Crystal & Symmetry & Case & Method & Remark & Substitution energy [eV] \\
\hline
Sc2SbO2 & I4/mmm & Bi substituting for Sb, 1 in 5 & DFT (PBEsol) & - & 0.1 \\
Sc$_{2}$Pd$_{5}$Al & Pbam, #55 & Pd-site Co (next to 2 Al, 7 Pd and 4 Sc), 1 in every 20 substituted & HSE06 hybrid DFT & doubtful: it includes the strain energy of another functional's geometry & 1.8 \\
Zr$_{2}$Ti$_{2}$VN$_{5}$ & R$\bar{3}$m, #166 & Zr-site Hf, 1 in every 8 substituted & HSE06 hybrid DFT & doubtful: the cells may differ in a second way, such as a distortion that only some of them made, so their differences needn't come from the stated change & -0.2 \\
PtCu$_{3}$ & Pm$\bar{3}$m, #221 & Cu-site Cd, 1 in every 24 substituted & r2SCAN+rVV10 & - & 0.0 \\
LiLa$_{2}$FeO$_{6}$ & R$\bar{3}$, #148 & Li-site In, 1 in every 4 substituted & mBEEF & not the ground state; doubtful: it includes the strain energy of another functional's geometry & 0.9 \\
MoNi2Si3 & Pmc21 & Fe substituting for Mo, 1 in 4 & HSE06 hybrid DFT & - & 1.3 \\
In3As2Sb & P63mc & Si substituting for As (site 1 of 2), 1 in 12 & DFT (PBEsol) & - & 1.1 \\
V$_{7}$Al & R$\bar{3}$m, #166 & Al-site Ge, 1 in every 4 substituted & vdW-DF3-opt1 & doubtful: it includes the strain energy of another functional's geometry & -0.4 \\
LiCuGa2Se4 & I-42m & Zn substituting for Ga, 1 in 10 & PET-MAD-S 1.6 (machine-learned potential) & - & 0.1 \\
Zr4ZnN3 & P63/mmc & Mg substituting for Zn, 1 in 6 & HSE06 hybrid DFT & - & 0.5 \\
SrRh$_{2}$Zn$_{2}$ & Fmmm, #69 & Zn-site Cd (5-fold site), 1 in every 12 substituted & DFT (PBEsol) & - & 0.6 \\
MgCdZn$_{2}$Se$_{4}$ & I$\bar{4}$2m, #121 & Se-site P, 1 in every 16 substituted & DFT-LDA & doubtful: it includes the strain energy of another functional's geometry & 2.1 \\
Cd$_{6}$Se$_{5}$Te & Pm, #6 & Cd-site Zn (site 5 of 6), 1 in every 12 substituted & HSE06 hybrid DFT & doubtful: it includes the strain energy of another functional's geometry & -0.1 \\
MgPb6S7 & P-1 & P substituting for S (site 4 of 4), 1 in 14 & DFT (PBEsol) & - & 2.0 \\
Ti2NbPd8 & P-1 & Au substituting for Pd (site 1 of 4), 1 in 24 & DFT (PBEsol) & - & 0.2 \\
LiYbW$_{2}$O$_{8}$ & P2/c, #13 & O-site Br (site 1 of 4), 1 in every 32 substituted & DFT (PBEsol) & doubtful & 1.6 \\
Rb$_{2}$PdO$_{2}$ & Cmc2$_{1}$, #36 & Rb-site Cs (4-fold site), 1 in every 12 substituted & DFT-LDA & doubtful: it includes the strain energy of another functional's geometry & 0.2 \\
TaW$_{4}$Mo & P2$_{1}$/m, #11 & Ta-site Zr, 1 in every 4 substituted & r2SCAN+SOC & doubtful: it includes the strain energy of another functional's geometry & 0.7 \\
LiNbO3-type ZnSnO3 & R3c & Ru substituting for Sn, 1 in 8 & r2SCAN meta-GGA & doubtful: the run may have ended in a false, metastable or unconverged electronic or spin state & 3.0 \\
Mg$_{3}$Cd$_{2}$Zn$_{3}$O$_{8}$ & Pm, #6 & Zn-site In (site 3 of 3), 1 in every 6 substituted & HSE06 hybrid DFT & doubtful: it includes the strain energy of another functional's geometry & 0.7 \\
Ba$_{2}$GeAs$_{2}$ & P2$_{1}$/c, #14 & Ge-site Sb, 1 in every 8 substituted & HSE06 hybrid DFT & doubtful: it includes the strain energy of another functional's geometry & 0.6 \\
Sc4Cu2GaAl & R-3m & Si substituting for Al, 1 in 4 & BEEF-vdW & doubtful: it includes the strain energy of another functional's geometry & -0.7 \\
U3Fe2Si7 & P2/m & La substituting for U (next to 2 Fe and 12 Si), 1 in 6 & r2SCAN meta-GGA & doubtful: it includes the strain energy of another functional's geometry & 0.9 \\
HfTiO$_{4}$ & Pnc2, #30 & Ti-site Sc, 1 in every 4 substituted & DFT (PBEsol) & - & 1.5 \\
Ni$_{6}$AuIn$_{4}$Bi & P$\bar{6}$m2, #187 & In-site Cd (site 2 of 3), 1 in every 12 substituted & r2SCAN+SOC & doubtful: it includes the strain energy of another functional's geometry & 0.6 \\
In$_{3}$Al$_{2}$P$_{5}$ & C2/m, #12 & Al-site Zn, 1 in every 6 substituted & r2SCAN+rVV10 & - & 1.0 \\
TaPd & P4/nmm, #129 & Ta-site Zr, 1 in every 16 substituted & r2SCAN meta-GGA & - & -0.6 \\
Ga$_{3}$AlN$_{4}$ & R3m, #160 & N-site As (site 4 of 4), 1 in every 16 substituted & DFT (PBEsol) & - & 4.6 \\
Sc6Sn2Si & P31m & Y substituting for Sc (12-fold site), 1 in 18 & r2SCAN meta-GGA & - & 0.4 \\
SnGe11 & R3 & Si substituting for Sn, 1 in 4 & r2SCAN+SOC & doubtful: it includes the strain energy of another functional's geometry & -0.1 \\
ScZr$_{9}$In$_{2}$ & P4/mmm, #123 & In-site Cd, 1 in every 8 substituted & r2SCAN+SOC & doubtful: it includes the strain energy of another functional's geometry & 0.8 \\
As$_{2}$Te$_{3}$ & P$\bar{1}$, #2 & As-site S, 1 in every 18 substituted & DFT-LDA & - & 0.7 \\